bare TiN(100), reaction phenol → OPh* + H* (by O-H scission, with the H going to the surface's N), 1.16 nm² cell | r2SCAN+rVV10 | interatomic distance across the newly formed H–N bond in the relaxed product: 1.03 Å